otherwise clean (11-20)-oriented GaN surface, reaction H2(g) + CH3* → H* + CH4(g) (exchange with a surface group; the molecule's H atom bonds to the surface group's C atom, and the rest of the molecule stays on the surface) at a surface Ga atom, neighbouring N site occupied by H, cell area 1.14 nm² by r2SCAN+rVV10 => Bader charge of the reacting Ga atom at the transition state 1.63 e, Bader charge of the reacting C atom at the transition state -0.48 e